When rhombohedral Sb8Se3 [R-3m, no. 166] is calculated with r2SCAN+rVV10 (remark: metallic, and in good metals electrons carry most of the heat), the Pugh's ratio B/G is 1.58, the longitudinal elastic wave velocity (vl) is 3.36 km/s, the transverse acoustic velocity is 1.97 km/s, the average sound speed v_avg is 2.18 km/s, the Debye temperature is 211 K and the κ_min is 0.43 W/m-K.
When monoclinic SmTiO3Cl [C2/m, no. 12] is calculated with DFT-r2SCAN, the Pugh's ratio B/G is 2.33, the longitudinal elastic wave velocity (vl) is 5.47 km/s, the transverse acoustic velocity is 2.86 km/s, the average sound speed v_avg is 3.20 km/s, the Debye temperature is 382 K and the κ_min is 1.0 W/m-K.
We ran r2SCAN+rVV10 on triclinic NaP15 [P-1, no. 2] and found that its Pugh's ratio B/G is 2.00, its longitudinal elastic wave velocity (vl) is 4.31 km/s, its transverse acoustic velocity is 2.36 km/s, its average sound speed v_avg is 2.63 km/s, its Debye temperature is 282 K and its κ_min is 0.65 W/m-K.
We ran DFT-r2SCAN on monoclinic Pd2Cu2Ag2Au [C2/m, no. 12] (remark: metallic, and in good metals electrons carry most of the heat) and found that its Pugh's ratio B/G is 3.74, its longitudinal elastic wave velocity (vl) is 4.07 km/s, its transverse acoustic velocity is 1.81 km/s, its average sound speed v_avg is 2.04 km/s, its Debye temperature is 246 K and its κ_min is 0.70 W/m-K.
We ran r2SCAN+rVV10 on triclinic ScPSe2S2 [P-1, no. 2] and found that its Pugh's ratio B/G is 1.76, its longitudinal elastic wave velocity (vl) is 3.62 km/s, its transverse acoustic velocity is 2.06 km/s, its average sound speed v_avg is 2.29 km/s, its Debye temperature is 239 K and its κ_min is 0.53 W/m-K.
We ran DFT-r2SCAN on monoclinic Zr5S8 [C2/m, no. 12] (remark: metallic, and in good metals electrons carry most of the heat) and found that its Pugh's ratio B/G is 1.67, its longitudinal elastic wave velocity (vl) is 5.45 km/s, its transverse acoustic velocity is 3.14 km/s, its average sound speed v_avg is 3.49 km/s, its Debye temperature is 373 K and its κ_min is 0.84 W/m-K.
We ran r2SCAN+U on Ruddlesden–Popper SrTb2Fe2O7 and found that its Pugh's ratio B/G is 2.15, its longitudinal elastic wave velocity (vl) is 6.17 km/s, its transverse acoustic velocity is 3.31 km/s, its average sound speed v_avg is 3.69 km/s, its Debye temperature is 476 K and its κ_min is 1.3 W/m-K.
We ran r2SCAN+rVV10 on 1T-TiSeS [P3m1, no. 156] and found that its Pugh's ratio B/G is 1.46, its longitudinal elastic wave velocity (vl) is 4.18 km/s, its transverse acoustic velocity is 2.50 km/s, its average sound speed v_avg is 2.77 km/s, its Debye temperature is 300 K and its κ_min is 0.68 W/m-K.